Calculated properties

binary-encounter-Bethe (BEB) theory on Hartree-Fock orbitals with an ωB97M-V threshold run on gaseous BH2(SiH3), name: (silyl)borane (remark: this method missed its lab check) finished: peak total electron-impact ionization cross section = 7.23 Å²